Computed values

Q: What does PET-OMat-S (machine-learned potential) give for the (001) surface of rock-salt VC (Fm-3m) (18.5 Å film)?
A: The surface energy per unit area is 1.00 J m⁻².
Measurements on VC (Fm-3m) find a mean surface energy of 1.35 J/m².